| Crystal | Space group | Case | Theory | Remark | Result |
|---|---|---|---|---|---|
| substitutional Zn–V_Ru pair diffusion along the Σ3 (112)[1-10] symmetric tilt grain boundary in CsCl-type RuAl | - | - | r²SCAN | not checked against measurements | migration barrier Em, [1-10] direction 2.46 eV |
| monoclinic HfO2 | P21/c | Ba on Hf's site next to N on O's site, charge -1, on the O site with 3 Hf at 2.04 to 2.14 Å, atom: N with 1 O at 1.50 Å, 3 Hf at 2.06 to 2.50 Å and 1 Ba at 2.66 Å, part of the defect | HSE06 ΔSCF on r2SCAN geometries | such values missed their lab check | N 1s core-level shift with respect to N_O in the -1 charge state 2.65 eV |
| amorphous In-Zn oxide (In:Zn = 5:1) | - | O atom (bonded to 3 In and 1 Zn at 1.95 to 2.23 Å), defect-free, quenched sample 4 | r2SCAN with semicore states | such values missed their lab check; a learned potential made the glass | C_Q(¹⁷O) 2.69 MHz |
| reaction of Zr(N(CH3)2)4 with AlH3 in the gas phase to give ZrH(N(CH3)2)3 and AlH2(N(CH3)2) | - | - | ωB97X-D3(BJ) | - | entropy of reaction at 298 K and 1 bar 6.1 J/(mol K); ΔZPE_rxn 8.4 kJ mol⁻¹ |
| RhAl | #221 | I hopping between interstitial positions, under 1 bar of I2, as if the solution stayed dilute and no compound formed | PBEsol + harmonic transition-state theory on rescaled r2SCAN geometries and vibrations | not checked against measurements; the small cell strains the interstitial, raising its energy; the small cell strains the saddle, raising its energy | base-10 logarithm of the permeability in atoms per meter per second at 100 °C -148.6; base-10 logarithm of the permeability in atoms per meter per second at 400 °C -74.7; base-10 logarithm of the permeability in atoms per meter per second at 800 °C -40.4 |
| CuAu-type InGaAs2 | - | Zn_Ga–H_i center, In and Ga in alternate (001) planes (the real alloy is mostly random), charge 0, atom: As with 1 H at 1.52 Å, 1 Ga at 2.46 Å and 2 In at 2.64 Å, 1.5 Å from the defect | r2SCAN ΔSCF | such values missed their lab check; one k-point can split like atoms by about 0.3 eV | As 3d binding energy shift with respect to the pristine bulk 0.51 eV; initial-state As 3d binding-energy shift with respect to the pristine crystal 0.32 eV; final-state term of the As 3d CLS (referenced to the defect-free bulk) 0.19 eV |
| Si0.5Ge0.5(100):OH,H with OH bonded to each dimer Si and H to each dimer Ge, on alternate sides of the row | - | reaction O-H* + SiH3(NiPr2) → O-SiH3* + HNiPr2 (first ligand exchange), 1.22 nm² cell | transition-state theory on rev-vdW-DF2//r2SCAN+rVV10 | r2SCAN+rVV10 missed its lab check on barriers; one random arrangement of the alloy | log10[k(100 °C)/s⁻¹], starting from the adsorbed state 7.1; log10[k(200 °C)/s⁻¹], starting from the adsorbed state 8.1; log10[k(300 °C)/s⁻¹], starting from the adsorbed state 8.8; log10[k(400 °C)/s⁻¹], starting from the adsorbed state 9.3 |
| α-cristobalite SiO2(101) with 4.9 single silanols per nm² | - | band of the torsion of OH bonded to Si (mixed with the bend of OH bonded to Hf; the lower in wavenumber of 2 such; one mode per cell) at the reacting site after the step Hf-O-H* + InMe3 → Hf-O-InMe2* + CH4 (earlier: HfCl4 binds at O-H and loses Cl as HCl, then H2O replaces the grafted group's Cl with OH, releasing HCl (three times)), 1.6 nm² cell | r2SCAN+rVV10 | such values missed their lab check in r2SCAN+rVV10; the product may have lower forms | vibrational frequency in the harmonic approximation 788 cm-1 |